First-principles data

the aqueous conversion of [Ge(HO2)2(OH)2(H2O)] (trigonal bipyramidal, singlet, ligand bound by 2 O, protonated at O ×2) to [Ge(HO2)2(OH)2] (tetrahedral, singlet, ligand bound by 2 O, protonated at O ×2), balanced by liquid water; ligand, in any protonation state: peroxide by r²SCAN-D4/SMD//B3LYP-D4 with no outer waters (remark: not checked against measurements) → standard Gibbs energy change at 25 °C -2.1 kJ/mol
zinc-blende GaP in F-43m, interstitial As by r²SCAN with HSE06 band edges (remark: a lower state may be missing; a charge may not be stable; a further charge may be stable) → highest stable charge 3 e, lowest stable charge -3 e
polar orthorhombic (Pca21) ZrO2 with Ce on 6.25% of the cation sites, stress-free, one quasi-random Zr30Ce2O64 cell, lowest unconstrained path found for polarization reversal in 32 formula units by DFT-LDA (remark: not checked against measurements) → switching barrier 25.8 meV per formula unit
Hf silicate Hf-O bond cleavage by H3PO4 (HfF3-OSi(OH)3 cluster, water as solvent), 1 M etchant, 3 more waters treated explicitly, bond from the metal to the incoming group forms first by LC-ωPBE-D3(BJ)/SMD//B3LYP-D4 (remark: this method missed its lab check; the change with temperature is unreliable; rough, as its top isn't a saddle; the metal has fewer neighbors than in many solids, so may react far more easily than its film; the metal may hold too few waters; ωB97M-V's barriers on metals are below measured ones; forms with a further bridge, which can be much lower, were left out) → log10 of the Eyring rate per bond in s⁻¹ (80 °C, 1 mol/L of etchant) 3.5, log10 of the Eyring rate per bond in s⁻¹ (160 °C, 1 mol/L of etchant) 5.2
wurtzite zinc oxide, Mg_{Zn} defect, charge 0, C3v symmetry, local vibrational mode: the 2nd highest of 2, in a phonon gap by r2SCAN meta-GGA (remark: its lab check passed, but had no case like this) → harmonic wavenumber 307 cm-1, harmonic wavenumber (²⁶Mg in place of ²⁴Mg at the defect's Mg) 303 cm-1
Al⁺ production in the gas phase through e⁻ + AlF → Al⁺ + F + 2e⁻ by ωB97M-V//ωB97X-D3(BJ) (remark: not checked against measurements) → thermochemical threshold energy at 0 K 12.67 eV
gaseous Fe(acac)2, acac: acetylacetonato by ωB97M-V//PBE0-D3(BJ) → energy of the triplet relative to the quintet 50.8 kJ/mol
amorphous HfO2 with 6.7×10¹⁴ OH/cm², reaction O-[C3H9Si]* + Hf(MeCp)2Me(OMe) → O-Hf(MeCp)2(OMe)* + [C3H9Si]Me (Hf(MeCp)2Me(OMe) = methoxo(methyl)bis(methylcyclopentadienyl)hafnium) at a full inhibitor layer of (dimethylamino)trimethylsilane (bound by SiMe3(NMe2) + H* → SiC3H9* + C2H7N; 2.5 per nm²), less one molecule per cell,, supercell area 1.19 nm², p_gas = 10 Pa by transition-state theory on ωB97M-V//r²SCAN+rVV10 (remark: not checked against measurements; an unconfirmed saddle; one patch of a glass that a learned potential made; with estimated vibrations) → log10 of the net rate per site in s⁻¹, ignoring competing reactions (150 °C) -27.4, log10 of the net rate per site in s⁻¹, ignoring competing reactions (250 °C) -22.9, log10 of the net rate per site in s⁻¹, ignoring competing reactions (350 °C) -20.1
wurtzite Zn0.67Mg0.33O:Ti with 2.08% cation-site substitution and 2.08% of cation sites vacant for charge compensation, fully relaxed, single Zn30Mg16TiO48 SQS, single domain by r2SCAN meta-GGA (remark: not checked against measurements) → elastic constant C11 195 GPa, elastic constant C12 114 GPa, elastic constant C13 97 GPa, elastic constant C33 168 GPa, elastic constant C44 42 GPa
niobium (Nb) in #229, self-supporting film (orientation (100), thickness 1.83 nm), 11-atomic-layer film with current flowing along [001] at 300 K by PBEsol + non-self-consistent spin-orbit coupling on rescaled r²SCAN geometries (remark: not checked against measurements) → ballistic conductance per width (Fermi level shifted by -0.2 eV) 36.6 G₀/nm, ballistic conductance per width (Fermi level shifted by -0.1 eV) 33.9 G₀/nm, ballistic conductance per width (Fermi level shifted by +0.1 eV) 24.6 G₀/nm, ballistic conductance per width (Fermi level shifted by +0.2 eV) 22.3 G₀/nm
silicon (Si) in #227, periodically ordered alloy containing 1 C_Si per 16 Si lattice sites, Si15C (F-43m), uncharged cell, pure shear stress on (111) along [11-2], other stresses zero by DFT (PBEsol) → true shear stress (at 21% shear strain) 5.89 GPa, true shear stress (at 24.5% shear strain) 5.99 GPa, true shear stress (at 28% shear strain) 5.84 GPa
gaseous InMeCl2, name: dichloro(methyl)indium by PBE0-D3(BJ)//ωB97X-D3(BJ) (remark: not checked against measurements) → vertical ionization energy 10.42 eV, adiabatic ionization energy 9.77 eV, vertical electron affinity 0.33 eV, adiabatic electron affinity 1.61 eV, anion vertical detachment energy 2.59 eV
gaseous BBr2(SH), name: dibromo(sulfanyl)borane by ωB97M-V//ωB97X-D3(BJ) (remark: not checked against measurements) → vertical ionization energy 10.39 eV, adiabatic ionization energy 10.06 eV, adiabatic electron affinity 0.44 eV, anion vertical detachment energy 1.76 eV
gas-phase dissociative ionization e⁻ + ZrEtCl2 → ZrEtCl⁺ + Cl + 2 e⁻ by CCSD(T)//ωB97X-D3(BJ) (remark: not checked against measurements) → thermochemical threshold energy at 0 K 11.74 eV
gaseous Zr(SH), name: (sulfanyl)zirconium by r²SCAN-D4//ωB97X-D3(BJ) (remark: not checked against measurements) → anion vertical detachment energy (the anion is rearranged) 1.51 eV
cuprous oxide (Cu2O) in #224, W_{Cu} defect by r²SCAN with HSE06 band edges (remark: spin-orbit coupling matters here, and is left out; less sure for a partly filled d or f shell; a charge may not be stable) → transition level above valence band (+1/0) 1.21 eV, transition level below conduction band (+1/0) 0.82 eV, transition level above valence band (0/-1) 1.42 eV, transition level below conduction band (0/-1) 0.61 eV
gas-phase dissociative ionization e⁻ + SiCl2(PMe3) → SiCl2 + PMe3⁺ + 2 e⁻ by B2GP-PLYP-D3(BJ)//ωB97X-D3(BJ) (remark: not checked against measurements) → thermochemical threshold energy at 0 K 8.86 eV
tetragonal lead titanate in #99, Co_{i} defect, chemical potentials referenced to the elemental phases by rev-vdW-DF2 with HSE06 band edges (remark: a lower state may be missing; not checked against measurements) → formation energy with Fermi level in mid gap 1.16 eV, most stable charge with Fermi level in mid gap 1 e
Ge-Sn bond oxidation in GeSn (modeled as a GeH2(OH)-SnH3 cluster) by peracetic acid (PAA) in aqueous solution, 3 additional explicit water molecules, 1 M etchant, single-step oxidation by LC-ωPBE-D3(BJ)/SMD//B3LYP-D4 (remark: this method missed its lab check; the change with temperature is unreliable; B3LYP-D4 and ωB97M-V disagree, so the saddle may be misplaced) → log10 of the Eyring rate per bond in s⁻¹ (80 °C, 1 mol/L of etchant) -10.3
R-type (parallel) bilayer InSe with the stacking sequence AbbA BccB, +4% equibiaxial strain, bottom-up stacking notation, uppercase anions by rev-vdW-DF2 (remark: not checked against measurements) → electrostatic potential step (vacuum above minus below) 23.2 mV, interlayer shear mode of rigid layers 14.6 cm-1, interlayer breathing mode of rigid layers 24.1 cm-1, mean electrostatic potential at the upper layer's atoms minus the lower's 20.7 mV
stack of amorphous HfO2 between TaN(001) electrodes with 4.8 extra O atoms/nm² by r2SCAN meta-GGA (remark: one small model of the interface) → number of Bader electrons gained by the electrode per interface area -5.71 per nm²
CH3CHCH3* → CH3CHCH2* + H* on the Al-terminated Al3Ti(110) surface by optB88-vdW//rev-vdW-DF2 (remark: the same calculation in rev-vdW-DF2 missed its lab check) → activation barrier from the adsorbed reactant 1.33 eV
the gas-phase dissociation MoO(OH)2 → Mo(OH)2 + O by CCSD(T)//ωB97X-D3(BJ) (remark: not checked against measurements; some of this molecule's thresholds have a large triples correction; a ground state's spin is unsure) → bond dissociation energy at 0 K 6.81 eV
bare Co(0001), Cl atom (in Cl2MoO; bonded to Mo) of reacted MoOCl4 (split into Cl2MoO (on Co) and 2 × Cl (on Co)), coverage 1.19 per nm² by r²SCAN+rVV10 (remark: other products may be lower) → bond length Cl-Mo 2.27 Å, height above the adsorbate-free surface's top heavy atom 3.6 Å